| Crystal | System | Theory | a_iso(¹⁴N) [MHz] | ¹⁴N dipolar HFCC A_dip (A∥ = A_iso + 2A_dip) [MHz] | ¹⁴N nuclear quadrupole coupling constant [MHz] | Asymmetry of the EFG tensor | Voronoi spin population of the atom [electrons] | l = 0 projected spin population in the atom's PAW sphere [electrons] |
|---|---|---|---|---|---|---|---|---|
| rocksalt MgO | Li incorporated on the Mg sublattice neighboring N incorporated on the O sublattice, charge 0, spin 1, about C2v symmetry, nucleus: N with 5 Mg at 2.19 to 2.25 Å and 1 Li at 2.28 Å, part of the defect and with the most spin | HSE06 | 11.0 | -19.4 | -7.42 | 0.00 | 1.579 | 0.029 |